Simulation summary

| compound | system | theory | remark | ¹⁷O QCC (C_Q) [MHz] |
|---|---|---|---|---|
| amorphous In-Ga-Zn-O (In:Ga:Zn = 1:3:2) | O atom (bonded to 1 Ga and 2 Zn; 2.52 Å from the defect) at interstitial H (charge -1; as H on metal; nearest metals Zn at 1.6 Å, Ga at 1.8 Å, Zn at 2.8 Å, Zn at 2.9 Å and Ga at 2.9 Å) | HSE06 on r2SCAN geometries | such values missed their lab check; a learned potential made the glass; usually not the lowest form at this charge | 4.50 |